First-principles data

Crystal; Space group; Case; Theory; Remark; Result
SiO2 (amorphous, Si-CH3 surface density 4.1/nm²); -; full inhibitor layer of aniline (bound by aniline → C6H6N* + H*, opening a bond of the surface), 1.45 nm² surface unit cell, packing density 2.8 molecules/nm²; optB88-vdW//r2SCAN+rVV10; "r2SCAN+rVV10 missed its lab check on layers' densities and losses; one patch of a glass that a learned potential made; sensitive to the site; the slab may have a lower form; this layer may not form"; "mean per-molecule reaction energy (ΔE) -0.81 eV; reaction energy for refilling the vacancy left by the most weakly bound molecule -0.29 eV"
one Pt adatom on pseudomorphic 2 ML Pt/Ir(111); -; -; GGA-PBEsol; "the same calculation in r2SCAN+rVV10 missed its lab check on metal adatoms; the added element's arrangement is assumed"; energy of adsorption from the free atom (negative for stable adsorption) -4.706 eV
amorphous Al2O3 with 7.2 OH per nm²; -; reaction O-H* + WOCl4 → O-WOCl3* + HCl, 1.11 nm² cell; r2SCAN+rVV10; "one patch of a glass that a learned potential made; other bonds change too; the slab has a lower form"; bond distance of the new W-O bond in the final state 1.78 Å
Mo(PF3)5* → Mo(PF3)4* + PF3* on Si-terminated Mo3Si(110); -; -; harmonic transition-state theory on rev-vdW-DF2; "this method missed its lab check on barriers; a ligand is bound by another atom than usual"; "log10(k_f/s⁻¹) at 200 °C 12.2; log10(k_f/s⁻¹) at 300 °C 12.3; log10(k_f/s⁻¹) at 400 °C 12.3"
low-density non-crystalline InGaZnO4 (mass density 4.75 g/cm³); -; "O atom (bonded to 1 In, 1 Ga and 1 Zn; 2.98 Å from the defect) at interstitial H (charge -1; as H on metal; nearest metals Ga at 1.6 Å, Zn at 2.1 Å, Ga at 3.2 Å, Zn at 3.4 Å and In at 3.7 Å)"; r²SCAN; "not checked against measurements; a learned potential made the glass; usually not the lowest form at this charge; without the cell's charged background, about 0.2 eV higher per unit of positive charge; with the core hole its sign may differ"; "initial-state oxygen 1s core-electron binding energy minus its mean value in the film without defects -1.15 eV; initial-state O 1s core-level binding energy shift relative to the same atom in the defect-free structure -0.19 eV"
anion-doped polar o-HfO2 with 6.25% of the anion sites occupied by N and 3.12% of the O sites vacant as charge compensation; -; at zero stress, Hf32O58N4 supercell without domain walls, tensor axes: 1 long axis, 3 along P (P = 0 in fluorite); DFT-LDA; not checked against measurements; "piezoelectric strain constant d33 -0.4 pm/V; piezoelectric strain constant d31 2.5 pm/V; piezoelectric strain constant d32 -2.6 pm/V; piezoelectric strain constant d15 0.2 pm/V; piezoelectric strain constant d24 14.9 pm/V; d33,f (clamped film, along c) -0.54 pm/V"
H2S adsorbed on β-Si3N4(0001) with 6.0 F and 6.0 NH per nm²; -; coverage 0.67 per nm², intact; HSE06-D3//r2SCAN+rVV10; not checked against measurements; electronic adsorption energy ΔE_ads, exothermic negative -0.33 eV
gallium nitride; -; substitutional As on the Ga site, charge +1, spin 1/2, about C3v symmetry, nucleus: As with 4 N at 1.91 to 2.16 Å, part of the defect, 2.16 Å from the atom with the most spin; PBEsol on HSE06 geometries; "this charge is never the stable one; the isotropic part lacks core polarization; in a test radical the isotropic part was over 25% off the all-electron value"; "⁷⁵As isotropic hyperfine coupling constant a_iso 3862 MHz; axial component T of the As-75 hyperfine tensor (A∥ = a_iso + 2T) 14.6 MHz"
amorphous indium gallium zinc oxide with an atomic ratio of In:Ga:Zn = 1:1:4; -; "O atom (bonded to 1 In and 2 Zn; 2.93 Å from the defect) at an O vacancy holding two H (charge 0; as two H on metals; the missing O was bonded to 1 Ga and 2 Zn; nearest metals Zn at 1.8 Å, Zn at 1.9 Å, Ga at 2.4 Å, Zn at 3.3 Å and Ga at 3.3 Å)"; HSE06 on r2SCAN geometries; "such values missed their lab check; a learned potential made the glass"; ¹⁷O quadrupole coupling constant (C_Q) 4.60 MHz
Ru; P63/mmc; interstitial H at the basal ⟨a⟩ edge dislocation, Burgers vector 1/3⟨11-20⟩, line along ⟨1-100⟩, glide plane (0001), one defect per 9.3 Å of line; GGA-PBEsol; -; "nearest-neighbor distance of H in the bulk 1.92 Å; Löwdin partial charge of H in bulk material -0.12 e"
(111) SrTiO3/CaZrO3 perovskite SL; -; 2 and 2 cation planes in turn, stress-free, space group R3, pseudocubic axes a ≤ b ≤ c; DFT-LDA; "not checked against measurements; omits the quantum motion that keeps real SrTiO3 non-polar"; "average a-axis polar displacement of titanium atoms 0.099 Å; mean polar displacement Δ_Ti along b 0.099 Å; avg. Ti polar shift ∥ c 0.099 Å"
wurtzite AlN; P63mc; C on N's site next to a vacancy of N, charge -1, spin 1/2, about Cs symmetry, nucleus: N with 4 Al at 1.86 to 1.91 Å, 1.9 Å from the atom with the most spin, mean of 2 alike; HSE; -; "nitrogen-14 hyperfine interaction tensor eigenvalue closest to zero 12.9 MHz; principal component of A(¹⁴N) with the second-largest magnitude 13.0 MHz; principal ¹⁴N hyperfine coupling constant of largest magnitude 17.3 MHz; core contribution to A_iso(¹⁴N) -1.10 MHz"
amorphous In-Ga-Zn oxide (In:Ga:Zn = 5:1:3); -; O atom (neighbours Ga at 1.84 Å (which has 5 O), In at 2.10 Å (5 O), In at 2.11 Å (5 O)), defect-free, quenched sample 4, 1 eV broadening, energy scale calibrated to ZnO's measured peak; r2SCAN with half a core hole; "such values missed their lab check; a learned potential made the glass"; "E_onset (O K-edge, σ = 0.25 Mb) 531.85 eV; O K-edge XAS intensity-weighted average energy (IWAE, 528–548 eV) 538.74 eV; position of the 1st of 3 absorption peaks at the O K edge 533.1 eV; O K-edge NEXAFS peak energy (2nd peak out of 3) 535.1 eV; E_peak (O K-edge absorption, peak 3 of 3) 537.9 eV"
isolated Mn atom on defective free-standing ML 1T-PtSe2 (one V_Se, upper Se sublayer); -; at the top of the penetration barrier; r2SCAN+rVV10; the top is a crossing of two electronic states; "z − z_mid, with z_mid the mid-plane of the sheet -0.58 Å; Bader charge on the Mn atom 1.09 e; shortest manganese–selenium distance 2.43 Å; shortest manganese–platinum distance 2.44 Å; sheet distortion energy (E_dist) 4.26 eV"
clean NiAl(110) surface; -; "surface Ni atom (bonded to 6 Al and 4 Ni, and to 2 Si of the adsorbate; 0.1 Å above the adsorbate-free surface's top heavy atom) beside intact adsorbed Si2H6, surface coverage 1.08 nm⁻²"; r2SCAN on r2SCAN+rVV10 geometries; partly dissociated, with a bond stretched by over 18%; "ground-state Bader charge of Ni -1.56 e; Bader charge of Ni with the core hole (hole charge included) -0.74 e"
SiF3-NHSiH3 + H3O⁺ acid hydrolysis reaction in water (Si–N cleavage, silicon nitride cluster model); -; 3 additional explicit water molecules, 1 M etchant, associative mechanism; LC-ωPBE-D3(BJ)/SMD//B3LYP-D4; "this method missed its lab check; no saddle was found, so a constrained structure stands in for it; probably too high, as the hydronium must stay beside the bond"; ΔG‡ for Si-N bond cleavage via TS3 measured from the separated reactants at 25 °C 32.6 kJ/mol
the gas-phase silylation Ru(MeCp)2 + SiH4 → Ru(MeCp)(SiH3) + MeCpH; -; MeCpH: 1-methylcyclopentadiene; r2SCAN-D4//ωB97X-D3(BJ); not checked against measurements; 298 K enthalpy of the transition structure for elementary step 1 of 2 on the singlet PES relative to infinitely separated reactants 136.9 kJ/mol
Ti3 cluster on Mo(110); -; most stable isomer lying flat on the surface; r2SCAN+rVV10; -; "r_min(Ti-Ti) within the cluster 2.81 Å; shortest adsorbate–Mo(surface) distance 2.53 Å; net Bader charge of the cluster 1.97 e; μ_spin(cluster), Hirshfeld 2.3 μ_B; adhesion energy relative to the free cluster frozen in its supported geometry (positive = bound) 12.09 eV"
gas-phase reaction Ir(thd)(C2H4)2 → Ir(thd)(C2H4) + C2H4; -; thd: 2,2,6,6-tetramethyl-3,5-heptanedionato; PBE0-D3(BJ); -; "d(Ir-C) to the leaving ligand in the reactant 2.089 Å; cumulative Wiberg-Mayer bond order of the leaving ligand to the remaining fragment 1.25; q_Bader(LG), reactant (LG = leaving group) -0.12 e; ΔE_elec for dissociation into unrelaxed fragments 321 kJ/mol"
bare W(110) slab; -; "reaction MoCl5 → MoCl4* + Cl* at a full inhibitor layer of 1-hexene (bound by BuCHCH2 → C6H11* + ½ H2; 3.4 per nm²), lateral cell area 1.48 nm², under 10 Pa of gas"; transition-state theory on r2SCAN+rVV10; "not checked against measurements; from a constrained structure, not a true saddle; the inhibitors move aside, over an unknown barrier; the rate leaves out the wait in a deeper state, so may be far too fast; the top may be a constrained point on the way into the layer; with estimated vibrations"; decadic logarithm of the reaction probability per incident molecule at 400 °C 0.0
gas-phase electron-impact dissociative ionization ZnFBr + e⁻ → Br⁺ + ZnF + 2e⁻; -; -; r2SCAN-D4//ωB97X-D3(BJ); not checked against measurements; thermochemical threshold at 0 K 15.66 eV
aq. reaction producing SiF3(OSiH3) + H2O from SiF3(SiH3) + H2O2; -; un-ionized molecules at 1 M in pure water, without explicit solvation; PBE0-D3(BJ)/SMD//B3LYP-D4; checked against only a few measurements; free-energy change ΔG from reactants to products at 25 °C -510.5 kJ/mol
amorphous indium gallium zinc oxide with an atomic ratio of In:Ga:Zn = 1:3:2; -; "O atom (of a hydroxyl; neighbours Zn at 1.91 Å (which has 5 O), In at 2.10 Å (5 O); H at 0.981 Å; 0.98 Å from the defect) at interstitial H (charge -1; as a hydroxyl; nearest metals Zn at 2.4 Å, In at 2.7 Å, Ga at 2.7 Å, Zn at 2.7 Å and In at 2.8 Å)"; LAK on r2SCAN geometries; "such values missed their lab check; a learned potential made the glass; metals trap two of the electrons, and in HSE06 such forms are almost never as stable as charge +1; includes a lasting rearrangement of the glass; the sign means little, as η is near 1"; "¹⁷O quadrupole coupling constant (C_Q) -5.69 MHz; EFG asymmetry parameter η 0.97"
gas-phase reaction Hf(NMe2)3(OtBu) → Hf(NMe2)3 + OtBu; -; -; r2SCAN-D4//PBE0-D3(BJ); not checked against measurements; bond dissociation energy at 298 K (as an enthalpy) 490.4 kJ/mol